Simulation summary

formula & case & method & remark & result \\
\hline
SiO2 (amorphous, dried, strained exposed Si, 1.4 free OH/nm²) & reaction aniline → NHPh* + H* (by N-H scission, opening one of the surface's Si-O bonds), 1.45 nm² supercell & HSE06-D3(BJ)//r2SCAN+rVV10 & r2SCAN+rVV10 missed its lab check on barriers; one patch of a glass that a learned potential made; the slab has a lower form & activation barrier from the adsorbed state 0.68 eV; TS energy relative to separated reactants -1.17 eV \\
Si(100)-(2×1) passivated with one H per dimer atom (two per dimer) & etch step (*Si)2(*SiH)SiH + H2O(g) → (*Si)2SiH(OH) + *SiH2 (H2O breaking the Si-Si dimer bond), 1.18 nm² surface cell & RPBE//r2SCAN+rVV10 & r2SCAN+rVV10 missed its lab check on barriers & activation energy from the adsorbed state 1.36 eV; TS energy relative to separated reactants 1.47 eV; Eb,rev 1.71 eV; overall barrier (largest rise from any state to a later one) 1.47 eV \\